| formula | system | functional | remark | result |
|---|---|---|---|---|
| amorphous SiO$_2$ with 4.1 OH/nm² | reaction O-H* + Ru(cymene)(chd) → O-Ru(cymene)(chd·H)* (Ru(cymene)(chd) = (1,3-cyclohexadiene)(p-cymene)ruthenium) at a full inhibitor layer of (dimethylamino)trimethylsilane (bound by SiMe3(NMe2) + H* → SiC3H9* + C2H7N; 2.8 per nm²), less one molecule per cell,, simulation cell cross-section 1.45 nm² | r2SCAN+rVV10 | not checked against measurements; an unconfirmed saddle; one patch of a glass that a learned potential made; the slab has a lower form | transition-state energy (relative to the separated reactants) 0.31 eV; activation barrier (from the adsorbed state) 1.21 eV; shift of the transition-state energy by the inhibitor (inhibited less uninhibited surface, each at its best site) 0.94 eV |
| glassy Si$_3$N$_4$ | reaction Si-N + H2 → Si-H + H-N of one molecule with one Si-N bond, search over bonds of this kind, lowest result | rev-vdW-DF2 on r2SCAN+rVV10 geometries | barely checked against measurements; a learned potential made the glass; probably about 0.2 eV too low, to judge by coupled cluster on molecules | transition-state energy (relative to the free gas and the empty glass) 1.58 eV |
| amorphous Al2O3 with 7.2 OH per nm² | reaction AcOH → OAc* + H* (by O-H scission; AcOH = acetic acid), 1.11 nm² cell | ωB97M-V//r2SCAN+rVV10 | r2SCAN+rVV10 missed its lab check on barriers; one patch of a glass that a learned potential made; the slab has a lower form | transition-state energy (relative to the separated reactants) -1.04 eV |
| bare Ru(0001) | reaction [C6H15O3Si]* + RuCp2 → C5H5* + [C6H15O3Si]Ru(C5H5)* (RuCp2 = bis(cyclopentadienyl)ruthenium) at a full inhibitor layer of trimethoxy(propyl)silane (bound by Si(nPr)(OMe)3 → SiC6H15O3* + ½ H2; 1.9 per nm²), 1.57 nm² cell | rev-vdW-DF2//r2SCAN+rVV10 | not checked against measurements; a structure isn't fully relaxed; from a constrained structure, not a true saddle | transition-state energy (relative to the separated reactants) 4.01 eV; activation barrier (from the adsorbed state) 4.63 eV |
| amorphous HfO$_2$ with 6.7 OH/nm² | reaction O-[C8H11O2Si]* + Hf(NMe2)4 → O-Hf(NMe2)3* + [C8H11O2Si]NMe2* (Hf(NMe2)4 = tetrakis(dimethylamido)hafnium) at a full inhibitor layer of trimethoxy(phenyl)silane (bound by SiPh(OMe)3 + H* → SiC8H11O2* + CH4O; 2.5 per nm²), simulation cell cross-section 1.19 nm² | optB88-vdW//r2SCAN+rVV10 | not checked against measurements; from a constrained structure, not a true saddle; one patch of a glass that a learned potential made | transition-state energy (relative to the separated reactants) 3.42 eV; activation barrier (from the adsorbed state) 4.52 eV |